Calculated properties

Formula  Space group  System  Theory  Result  measured
V₂NbTe₆  C2/m, #12  -  DFT-PBEsol  heat of formation -0.4 eV/atom  -
TiO₂ (titanium dioxide)  P6₂22, #180  (10-11) facet, thickness t = 3.9 Å  DFT-PBEsol  conduction band minimum below the vacuum level 4.8 eV  TiO2 (phase not stated): electron affinity 4.1 eV
La₃ScGe₃  P-6m2, #187  -  DFT (r2SCAN)  B_0 59 GPa  -
GeAsSe  Pnna, #52  free-standing 2D crystal, 2 ML  PBEsol+D3(BJ)  effective mass of electrons 0.50 m₀  -